Calculated properties

SrTcO3 [C2/m], (100) surface, 12.2 Å film
functional: HSE06
electron affinity: 2.59 eV

InAlO3 [Pnma], (1 0 0)-oriented surface, slab thickness = 10.5 Å
functional: TASK
electron affinity: 3.44 eV

Ba2GaSnAs [P21/m], (0 1 0)-oriented surface, slab thickness = 6.9 Å
functional: r2SCAN
electron affinity: 3.35 eV

CsAuSe2S [C2/c], (0 0 1)-oriented surface, slab thickness = 14.1 Å
functional: HSE06
electron affinity: 2.90 eV

rock-salt barium polonide, (1 1 0)-oriented surface, slab thickness = 7.5 Å
functional: HSE06
electron affinity: 2.54 eV

orthorhombic silver indium selenide, (1 0 0)-oriented surface, slab thickness = 14.6 Å
functional: HSE06
electron affinity: 4.65 eV

Cd4HgSeTe4 [Imm2], (1 0 0)-oriented surface, slab thickness = 9.1 Å
functional: HSEsol
electron affinity: 3.94 eV

Ga2NP [Cm], (010) surface, 8.8 Å film
functional: LDA
electron affinity: 4.62 eV

Ga3As2Sb [P31m], (10-10) surface, 12.3 Å film
functional: HSE06
electron affinity: 3.67 eV

Ba2CaTeO6, (110) film, about 12 Å thick, with S for the outermost O
functional: PBEsol
electron affinity: 3.79 eV

InSb [P42/mnm], (100) surface, 11.9 Å film
functional: PBEsol
electron affinity: 4.31 eV
experiment: InSb (F-43m): electron affinity 4.59 eV (300 K)

ordered BaSe0.8Te0.2 [Immm], (1 0 0)-oriented surface, slab thickness = 9.4 Å
functional: PBEsol
electron affinity: 2.26 eV

GeAs2Te4 [R-3m], sheet, 2 layers
functional: r2SCAN
electron affinity: 4.30 eV

aluminum sulfide [C2/m], (1 0 0)-oriented surface, slab thickness = 7.4 Å
functional: LAK
electron affinity: 4.20 eV

MgAgInSe3 [Cm], (010) surface, 8.5 Å film
functional: TASK
electron affinity: 3.41 eV

Ga2GeTe [I-42d], (1 1 0)-oriented surface, slab thickness = 16.8 Å
functional: r2SCAN
electron affinity: 3.97 eV

perovskite calcium hafnium sulfide, (1 0 0)-oriented surface, slab thickness = 3.5 Å
functional: HSE06
electron affinity: 4.30 eV

LiBa2CuP2 [P-6m2], (11-20)-oriented surface, slab thickness = 6.4 Å
functional: LDA
electron affinity: 2.64 eV

ZrTiSnS6, neutral Sn vacancy in a sheet, 36 atoms/cell
functional: HSE06
electron affinity: 5.43 eV

cadmium cyanamide [I-42d], (1 1 0)-oriented surface, slab thickness = 6.9 Å
functional: LDA
electron affinity: 3.85 eV

cobalt(III) chloride [C2/m], 2D form, 1 ML
functional: r²SCAN+rVV10
electron affinity: 5.35 eV

AuAlS2 [P2/c], (010) surface, 3.5 Å film
functional: mTASK
electron affinity: 2.61 eV

RbAgH2Br4 [I222], (0 1 0)-oriented surface, slab thickness = 8.1 Å
functional: TASK
electron affinity: 1.25 eV

Cu2SiSSe2 [Cmc21], (1 0 0)-oriented surface, slab thickness = 5.7 Å
functional: LDA
electron affinity: 3.79 eV